MACE-MPA-0 (machine-learned potential) gives ordered Hf$_{0.2}$Zr$_{0.4}$Ti$_{0.4}$N in R3m ((0001)-plane biaxial strain: +0.75%) an E$_{strained}$ − E$_{unstrained}$ of 1.724 meV/atom and an average in-plane normal stress (+ tensile, − compressive) of 3.301 GPa.

PET-OMAD-S+D3(BJ) (machine-learned potential) predicts that S4 Sn1 Zr1 in P2/m (under uniaxial strain of -2% in the [001] direction) has an E$_{strained}$ − E$_{unstrained}$ of 2.488 meV/atom and a uniaxial normal stress (compression negative) of -1.969 GPa.

DFT (LDA) gives AlB2N3 in P63mc (-0.5% biaxial strain in the (0001) plane) an E$_{strained}$ − E$_{unstrained}$ of 0.898 meV/atom and an average in-plane normal stress (+ tensile, − compressive) of -3.679 GPa.

MACE-MPA-0 (machine-learned potential) predicts that B6O in R-3m (-1.5% uniaxial strain along [0001]) has an E$_{strained}$ − E$_{unstrained}$ of 2.260 meV/atom and a uniaxial normal stress (compression negative) of -6.639 GPa.

GFN1-xTB (tight binding) predicts that Al1 Ga3 In2 N6 in Pm ((001)-plane biaxial strain: -0.75%) has an E$_{strained}$ − E$_{unstrained}$ of 0.862 meV/atom and an average in-plane normal stress (+ tensile, − compressive) of -1.310 GPa.

DFT-r2SCAN gives K1 Nb1 O6 Sr1 Zr1 in P4/nmm ((001)-plane biaxial strain: +2.25%) (remark: doubtful: two programs disagree under PBEsol) an E$_{strained}$ − E$_{unstrained}$ of 16.21 meV/atom.

DFT-r2SCAN gives w-boron nitride (under uniaxial strain of +2% in the [0001] direction) an E$_{strained}$ − E$_{unstrained}$ of 7.380 meV/atom and a uniaxial normal stress (compression negative) of 19.55 GPa.

DFT (LDA) predicts that Cu4TiS4 in I-42m (-4.5% biaxial strain in the (001) plane, other dimensions held) has an E$_{strained}$ − E$_{unstrained}$ of 51.60 meV/atom and an average in-plane normal stress (+ tensile, − compressive) of -12.46 GPa.